MS2 run on CsCl-type AgLa (space group Pm-3m) finished: formation energy = -0.2 eV per atom
RPBE run on L12 Cu3Pd finished: formation energy = -0.1 eV per atom
r2SCAN meta-GGA run on NaS2Yb (space group R-3m) (remark: in a magnetic state that probably isn't this functional's lowest, since another run in it finds one of lower formation energy) finished: formation energy = -1.8 eV per atom
PBE0 run on Nb2CAs MAX phase (space group P63/mmc) finished: formation energy = -0.8 eV per atom
vdW-DF-cx run on rock-salt ytterbium monoselenide (space group Fm-3m) finished: formation energy = -2.0 eV per atom; vs experimental value: formation enthalpy -443.9 kJ/mol (298 K, mean of second and third law, EuSe thermal functions used, Knudsen weight loss)
BLYP run on orthorhombic potassium thioantimonate finished: formation energy = -1.0 eV per atom
LAK run on o-FeLuO3 finished: formation energy = -2.8 eV per atom
vdW-DF3-opt2 run on Pb7Bi4Se13 (space group C2/m) finished: formation energy = -0.5 eV per atom